Simulation summary

AlB2P2Sb in P3m1, #156 / B3LYP / theoretical energy band gap 1.79 eV
Co2NiPd in Pmmm, #47 / r2SCAN+rVV10 / theoretical energy band gap 0.00 eV